Calculated properties

At the r²SCAN+rVV10 level, Bi$_2$SnS$_4$ (space group R$\bar{3}$m, No. 166) shows an energy of formation of -0.4 eV/atom.
At the r²SCAN+rVV10 level, HfTe$_4$ (space group P4/mcc, No. 124) shows an energy of formation of -0.6 eV/atom.
According to r²SCAN+U, LiAlCr4O8 (space group F-43m) has an energy of formation of -2.6 eV/atom.
At the r2SCAN level, WRe (space group P4$_2$/mmc, No. 131) shows an energy of formation of 0.1 eV/atom.
According to r2SCAN, ErScSeS$_2$ (space group Pnma, No. 62) has an energy of formation of -2.2 eV/atom.
At the SCAN level, CaPt$_6$O$_8$ (space group Pm$\bar{3}$, No. 200) shows an energy of formation of -1.1 eV/atom.
At the r2SCAN level, Ga$_{19}$Sb$_{15}$P$_4$ (space group R3, No. 146) shows an energy of formation of -0.3 eV/atom.
According to r2SCAN, AgCdBeInTe$_4$ (space group I$\bar{4}$, No. 82) has an energy of formation of -0.4 eV/atom.
According to r²SCAN+rVV10, Cd3ZnGe2Si2As8 (space group P-4) has an energy of formation of -0.2 eV/atom.
At the r2SCAN level, HfTiSnO$_6$ (space group P4$_2$nm, No. 102) shows an energy of formation of -3.0 eV/atom.
Measurements on BiCuTe2 (phase not stated) find a formation enthalpy of -61.3 kJ/mol (298 K, EMF). According to PBEsol, BiCuTe2 (space group R3m) has an energy of formation of -0.1 eV/atom.
At the r2SCAN level, LiBe$_{11}$NbO$_{13}$ (space group P3m1, No. 156) shows an energy of formation of -2.9 eV/atom.
At the HSE06 level, Ca$_2$Be$_3$N$_3$F (space group Cmce, No. 64) shows an energy of formation of -1.6 eV/atom.
At the r²SCAN+rVV10 level, La2Ga2As (space group R-3m) shows an energy of formation of -1.2 eV/atom.
According to PBEsol, BeAlCrSe$_4$ (space group Imma, No. 74) has an energy of formation of -0.7 eV/atom.
At the r²SCAN+rVV10 level, NaNbSiO5 (space group P21/c) shows an energy of formation of -2.9 eV/atom.